Calculations on Ge (Fd-3m) with B on 3.12% of the Ge sites (1.4×10²¹ cm⁻³) (periodic array of neutral dopants, at the undoped r2SCAN lattice, no spin-orbit coupling, conduction band edge taken at L) with TASK on r²SCAN geometries (remark: not checked against measurements) yield a Fermi level position below the VBM in a rigid-band model of the undoped host with the same number of holes of 0.543 eV and a Fermi-level DOS of the undoped crystal in the rigid-band approximation (RBA) at the same hole density p of 4.4e+21 per eV per cm³.

With PBE0-D3(BJ), we obtain for the gas-phase reaction SbH2(OiPr) → SbH + iPrOH (remark: not checked against measurements; the products need a change of spin) a single-step barrier height in enthalpy at 298 K of 183.0 kJ mol⁻¹ and a S_TS − S_reactants at 298 K and 1 bar, single step of -2 J/(mol K).

With transition-state theory on PBE0-D3(BJ) with Lindemann falloff, we obtain for the gas-phase reaction Al(CH3CH(CH2)CH3)Br2 → AlHBr2 + CH3C(CH2)CH3 (remark: the same calculation in ωB97M-V missed its lab check on main-group rates; the saddle lies below the separated products) a log10 of the pressure-dependent rate constant in s⁻¹ at 300 °C and 100 Pa of N2 of 2.2.

Calculations on AlMe3 adsorbed on amorphous SiO2 with 4.1 OH per nm² (coverage 0.69 per nm², reacted: split into AlC2H6 (on O) and CH3 (on Si), 1 Al-C bond opened) with RPBE-D3//r²SCAN+rVV10 (remark: the same calculation in r2SCAN+rVV10 missed its lab check; one small patch, and a learned potential made the glass; counts from the monomer, though the vapour can be largely dimers; the surface is metastable, as it has a lower form; other products may be lower) yield a ΔE_ads, reactive, from the gas phase (exothermic < 0) of -2.10 eV.